- Al₇P₂As₂Sb₃ in R3m, rhombohedral: PBEsol (remark: doubtful) electron band mass 0.16 m₀
- IrSbTe in P213, -1% biaxial strain in the (111) plane: TM electron band mass 0.57 m₀
- CI₃F₃Si in C2/m, monoclinic, under 3 GPa: LDA electron band mass 0.93 m₀
- C₁₄H₄Se₁₂ in P1̄, triclinic, with the lattice vectors of C₁₄H₄S₁₂: r2SCAN+D3(BJ) electron band mass 1.74 m₀
- C4H21NO6 in P21/m, at 0.5 GPa: r2SCAN+D3(BJ) electron band mass 0.86 m₀
- HfSn₂SSe₅ in P3m1, trigonal, uniaxial strain ε = +1.5% along [11̄00]: HSE06+D3 electron band mass 0.41 m₀
- C22H24Se4 in P-1, on the lattice of C22H24S4: r2SCAN+rVV10 (remark: doubtful) electron band mass 6.26 m₀
- Cd2HgZnS4 in Pm, -1.5% biaxial strain in the (001) plane: LDA electron band mass 0.11 m₀